DFT results

Q: What does PET-OMat-S (machine-learned potential) give for Al3 Co4 Ga1 Ge4 (I4mm)?
A: The ΔHf is -0.30 eV/atom.

Task: estimate the optPBE-vdW result for PSF3 (thiophosphoryl fluoride) (Pmn2_1).
Answer: hole effective mass (harmonic mean over directions) 2.160 m₀, polycrystalline shear modulus in the Voigt-Reuss-Hill approximation 5.92 GPa, VRH Young's modulus 14.81 GPa and Poisson's ratio from the Hill-averaged bulk and shear moduli 0.250

Q: What does BEEF-vdW give for B2 Bi5 Ga2 In1 (R3m)?
A: The near-Fermi-level density of states (DOS, window half-width ≈ 0.2 eV) is 0.219 states/eV per atom.

Task: estimate the PET-MAD-S 1.6 (machine-learned potential) result for Cs3 Po2 Se2 Ta1 (Fmm2).
Answer: lowest optical phonon frequency at Γ (imaginary shown as negative) 29.51 1/cm

Task: estimate the LDA result for Hf1 Pd2 (Fmmm).
Answer: computed electronic band gap 0.00 eV

Task: estimate the GGA-PBEsol result for N-phase sodium niobate.
Answer: average κL at room temperature 3.218 W m⁻¹ K⁻¹, in-plane (⊥ c) lattice thermal conductivity at room temperature 3.082 W m⁻¹ K⁻¹, κph ∥ c at room temperature 3.490 W m⁻¹ K⁻¹ and κl,avg (300 K, no isotope scattering) 3.219 W m⁻¹ K⁻¹

Task: estimate the GGA-PBEsol result for Ba1 Bi2 Mg2 O8 (R-3).
Answer: bulk elastic modulus 52 GPa

Task: estimate the GGA-PBEsol result for Ni2 Si2 Y1 (I4/mmm).
Answer: elastic stiffness constant C33 240.8 GPa, elastic stiffness constant C44 89.39 GPa, Poisson's ratio from the Hill-averaged bulk and shear moduli 0.281, longitudinal sound velocity vl (polycrystalline) 6.466 km s⁻¹, polycrystalline transverse sound velocity 3.570 km s⁻¹ and Debye temperature derived from elastic moduli 485.1 K